First-principles data

HSE predicts that B replacing Si neighboring a missing O atom in quartz (silica) (#154) (spin state with total moment 0 μB for defect charge +1 and 1 μB for defect charge 0, metastable form of the defect at charge 0) has an E(+1/0) - E_VBM of 5.21 eV and an E_CBM - E(+1/0) of 2.62 eV. DFT-LDA gives antipolar orthorhombic (Pbca) HfO₂ doped with 3.12 cat.% Ca, charge-compensated by oxygen vacancies on 1.56% of the O sites (+2% biaxial strain relative to the polar phase's (001) plane, lowest-energy orientation for this phase, one Hf₃₁CaO₆₃ SQS cell) (remark: not checked against measurements) an energy difference from the polar Pca2_1 film, E − E_film(Pca2_1) of -30.2 meV per formula unit. harmonic transition-state theory on optB88-vdW//rev-vdW-DF2 predicts that breakdown of AlH(CH₃) already adsorbed on Al/Ir-terminated IrAl(110) into AlH* and CH₃* (remark: the same calculation in rev-vdW-DF2 missed its lab check on barriers; a bond is so stretched that an adsorbate may be little more than its pieces; the barrier may be far too high, as the path may not begin at the reactant's lowest pose; an earlier saddle may be higher) has a log10 of the forward rate constant in s⁻¹ at 200 °C of -3.8, a log10 of the forward rate constant in s⁻¹ at 300 °C of -1.2 and a log10 of the forward rate constant in s⁻¹ at 400 °C of 0.7. PBEsol on r2SCAN geometries predicts that Li diffusion via vacancies in MoSi₂ (molybdenum disilicide) (#139) (substitutional on the Si site, paired with V_Si) (remark: the same calculation in r2SCAN missed its lab check; may not be converged with the cell's size) has an Ea for diffusion at constant cv of 1.02 eV.